{"compound": "TS1 of aqueous Ge-Si oxidation by H2O2 in the SiGe cluster model GeH2F-SiH3", "system": "3 further explicit waters, etchant at 1 mol/L, multistep oxidation; at this point: Si-O forms and H transfer", "method": "B3LYP-D4/C-PCM", "Ge-Si distance (bond to the leaving group) [Å]": 2.503, "magnitude of the imaginary frequency [cm-1]": 476}